Computed values

Calculations on CaAgF3 (space group R3c) with DFT (PBEsol) (remark: doubtful) yield a directionally averaged hole effective mass (harmonic mean) of 6.628 mₑ.

With hybrid DFT (HSE06), we obtain for Ag2HgGeS3Se(010) (space group Cm) (15.9 Å film) an E_surf of 0.26 J m⁻².

With HISS, we obtain for the (010) surface of Pb5S2SeTe2 (space group C2/m) (4.4 Å film) an ionization potential of 5.23 eV.

Calculations on a neutral missing Pd atom (v_Pd) (site 2 of 5) in WMnPd14 (space group P4/mmm) (32-atom cell, from the pure elements) with DFT (r2SCAN) yield an energy of formation of 1.47 eV.